DFT results

At the r2SCAN+rVV10 level, La2SnN [#66] shows a formation energy of -1.1 eV/atom.